First-principles data

Compound & Space group & Method & Result \\
\hline
Sc3SbP & Pmmn & DFT (r2SCAN) & N(E$_F$) 0.55 per eV per atom \\
La$_4$Mn$_3$Sb$_8$ & I$\bar{4}$2m, #121 & r2SCAN+rVV10 & magnetization 0.13 T; P(E$_F$) -33 % \\
Ca$_3$LaTl$_4$ & R$\bar{3}$m, #166 & DFT (r2SCAN) & N(E$_F$) 0.63 per eV per atom \\
AlLiNiZr & F$\bar{4}$3m, #216 & hybrid DFT (HSE06) & theoretical smallest valence-to-conduction band separation at the same k-point 1.31 eV; bandgap calculated with spin–orbit coupling (SOC) 1.05 eV \\
BaSr2CaRh & P4/mmm & DFT (r2SCAN) & ratio of absorption cross-section to particle volume for a small sphere suspended in water at wavelengths of 400 to 700 nm 31 μm²/μm³; ratio of absorption cross-section to particle volume for a small sphere suspended in water at wavelengths of 700 to 1350 nm 10 μm²/μm³ \\
Ac2H5 & I41/amd & DFT (r2SCAN) & reflectance dip wavelength 430 nm; reflectivity at the bottom of the spectral dip 13 % \\
Al$_4$Ba$_2$Ge$_3$Zn & P$\bar{4}$m2, #115 & DFT (r2SCAN) & interband imaginary permittivity ε″ at 0.5 eV 36; interband imaginary permittivity ε″ at 0.75 eV 35; interband imaginary permittivity ε″ at 1 eV 30; interband imaginary permittivity ε″ at 1.25 eV 29; interband imaginary permittivity ε″ at 1.5 eV 24; interband imaginary permittivity ε″ at 2 eV 22 \\
PdSn(BO3)2 & P-1 & DFT (r2SCAN) & d$_{NN}$(B–O) 1.34 Å; d$_{NN}$(Sn–O) 1.98 Å; d$_{NN}$(Pd–O) 2.05 Å \\